Calculations on a surface Mo atom (bonded to H and 10 Mo, and to C of the adsorbate; 0.1 Å above the adsorbate-free surface's top heavy atom) beside intact adsorbed AlHMe2 on clean Mo(110) (0.89 nm⁻² coverage) with RPBE ΔSCF on r²SCAN+rVV10 geometries (remark: its lab check passed, but had no case like this; partly dissociated, with a bond stretched by over 18%; at best metastable, as a reacted form is lower) yield a core-level Mo 3d5/2 binding energy (from the Fermi level, calibrated to one measured line) of 227.76 eV and a core-level Mo 3d5/2 binding-energy shift (relative to the substrate's own line) of -0.14 eV.